Li2GaAlO4 (R-3m) was studied in a calculation of effective masses (r2SCAN on HSE06's structure, without spin-orbit coupling), where its distance from the electrons' edge to the other spin's equals 0.00 eV, its electrons' distance to the next band at their edge equals 2.01 eV, its holes' least distance to the next band, among the states near their edge equals 0.00 eV, its hole mass in the lightest direction equals 2.29 mₑ, its hole mass in the heaviest direction equals 2.41 mₑ and its distance from the holes' edge to the other spin's equals 0.00 eV.
DyLuCu2O4 (R-3m) was studied in r²SCAN, where its distance from the electrons' edge to the other spin's equals 0.00 eV, its electrons' distance to the next band at their edge equals 1.52 eV, its holes' least distance to the next band, among the states near their edge equals 0.00 eV, its hole mass in the lightest direction equals 2.21 mₑ, its hole mass in the heaviest direction equals 9.14 mₑ and its distance from the holes' edge to the other spin's equals 0.00 eV.
33R-SiC (R3m) was studied in a calculation of effective masses (r2SCAN on HSE06's structure, without spin-orbit coupling), where its distance from the electrons' edge to the other spin's equals 0.00 eV, its electrons' distance to the next band at their edge equals 0.50 eV, its holes' least distance to the next band, among the states near their edge equals 0.00 eV, its hole mass in the lightest direction equals 1.14 mₑ, its hole mass in the heaviest direction equals 5.03 mₑ and its distance from the holes' edge to the other spin's equals 0.00 eV. When SiC (6H, P63mc) is measured, the hole mass is 1 m_e (p-type, Hall measurements).
Within a calculation of effective masses (r2SCAN on HSE06's structure, without spin-orbit coupling), dolomite-type MgSn(BO3)2 is found to have a distance from the electrons' edge to the other spin's of 0.00 eV, an electrons' distance to the next band at their edge of 2.74 eV, a holes' least distance to the next band, among the states near their edge of 0.00 eV, a hole mass in the lightest direction of 2.47 mₑ, a hole mass in the heaviest direction of 14.23 mₑ and a distance from the holes' edge to the other spin's of 0.00 eV.